Ba₃HfTi₂O₉ [Amm2], +1.2% [001] uniaxial strain | DFT-PBEsol (remark: doubtful) | hole effective mass (harmonic mean over directions) 1.265 m₀
GeSi₃O₈ [C2], -0.8% [100] uniaxial strain | DFT-PBEsol | hole effective mass (harmonic mean over directions) 2.419 m₀
Sn₃PtS₇Se [R3m], +1% strain along [0001], no Poisson relaxation | PW91 | hole effective mass (harmonic mean over directions) 0.965 m₀
Pb2MgSSe2 [Immm] | DFT-PBEsol | hole effective mass (harmonic mean over directions) 0.234 m₀